| compound | symmetry | theory | result |
|---|---|---|---|
| CsRb2TiF7 | P4/mbm | r²SCAN shifted to the HSE06 gap | real part of the refractive index at 589 nm with the electric field perpendicular to c 1.52; index of refraction for c-polarized light (589 nm) 1.53 |
| CaBiO2Br | P2_1/m | r²SCAN shifted to the HSE06 gap with spin–orbit coupling | refractive index at 589 nm for light polarized almost perpendicular to the bc plane 2.01; refractive index along the b axis at 589 nm 2.11; index of refraction at 589 nm for light polarized 6° from the c-axis 2.14 |
| AgPaV2O8 | P-3m1 | r²SCAN shifted to the HSE06 gap | real part of the refractive index at 589 nm with the electric field perpendicular to c 2.05; index of refraction for c-polarized light (589 nm) 2.15 |
| Cs3Pb2US6 | C2/m | r²SCAN+rVV10 shifted to the HSE06 gap | RI (λ = 589 nm, ⊥ ab plane) 2.39; refractive index along the b axis at 589 nm 2.65; refractive index along the a axis at 589 nm 2.66 |
| (NH3)2·H2O | P2_1/c | r²SCAN+rVV10 shifted to the HSE06 gap | refractive index at 589 nm for light polarized almost perpendicular to the bc plane 1.46; index of refraction at 589 nm for light polarized 3° from the c-axis 1.47; refractive index along the b axis at 589 nm 1.51 |
| Rb3PuSb2Te6 | C2/m | r²SCAN+rVV10 shifted to the HSE06 gap | RI (λ = 589 nm, ⊥ ab plane) 2.93; refractive index along the b axis at 589 nm 3.54; refractive index along the a axis at 589 nm 3.63 |
| CaSb3O(PO4)3 | P2_1/m | r²SCAN shifted to the HSE06 gap | index of refraction at 34° to the a-axis for a wavelength of 589 nm 1.85; refractive index along the b axis at 589 nm 1.96; index of refraction at 589 nm for light polarized 49° from the c-axis 1.98 |
| Ge3AsP2 | C2/m | r²SCAN+rVV10 shifted to the HSE06 gap | n(589 nm) for E ⊥ bc 3.84; refractive index along the b axis at 589 nm 3.99; index of refraction for c-polarized light (589 nm) 4.03 |